Q: What does CAM-B3LYP give for monoclinic AuTlBr4 [C2/m] (-2.25% isotropic strain within the (010) plane)?
A: The computed minimum direct band gap is 4.208 eV.

Q: What does HISS give for Sc3In2GaN6 [P3m1]?
A: The computed band gap is 2.88 eV.

Q: What does PBEsol give for trigonal CsRb2At3 [P-3m1] (+1% biaxial strain in (0001), no Poisson relaxation)?
A: The lowest ω_opt(Γ) (< 0 if imaginary) is 28.57 cm^-1, the mean electronic dielectric constant ε∞ is 3.138, the directionally averaged long-wavelength refractive index is 1.771 and the optical birefringence (extraordinary minus ordinary) is 0.002.

Task: estimate the LDA result for triclinic MgBi2F12 [P-1] (remark: doubtful: it includes the strain energy of another functional's geometry).
Answer: ΔEf -2.37 eV/atom

Q: What does HISS give for tetragonal Ta2Pd5RuSi4 [I4/mmm] (remark: doubtful: the cell and its end members may not have kept one structure)?
A: The energy of mixing ΔE_mix (reference states: TaRu3Si2 and TaPd3Si2, both in space group P4/mmm) is 52.58 meV atom⁻¹.

Q: What does PBEsol+SOC give for tetragonal Re2CoZn [P4mm]?
A: The magnetic moment per atom is 0.22 μB/atom.

Task: estimate the HSE06 result for AgTaPt2 [Pmm2].
Answer: computed band gap 0.00 eV

Q: What does PBEsol+D3(BJ) give for BeZn3Te4 [P-43m]?
A: The lowest ω_opt(Γ) (< 0 if imaginary) is 52.32 cm^-1, the mean electronic dielectric constant ε∞ is 8.595, the directionally averaged long-wavelength refractive index is 2.932 and the optical birefringence (extraordinary minus ordinary) is 0.000.

Q: What does SevenNet-l3i5 (machine-learned potential) give for tetragonal LiAg4Cl5 [I4/m]?
A: The lowest ω_opt(Γ) (< 0 if imaginary) is 29.52 cm^-1.

Task: estimate the LDA result for monoclinic Au2Al2SSe3 [C2] (remark: doubtful: it relaxed to a cell whose proportions differ from the given one's by over 8%).
Answer: atomic volume 22.0 A^3/atom

Task: estimate the PBEsol result for monoclinic Mg2Cd4TeSSe4 [C2/m] (remark: doubtful: differences from other cells or methods may come from unequal k-meshes, smearings or other settings).
Answer: highest zone-center phonon frequency of the computed cell 240.9 cm^-1

Task: estimate the SevenNet-l3i5 (machine-learned potential) result for tetragonal LiAgGa2S4 [I-42m] (+2.4% isotropic strain within the (001) plane) (remark: without LO-TO splitting).
Answer: highest phonon wavenumber at q = 0 (without LO–TO splitting) 375 cm^-1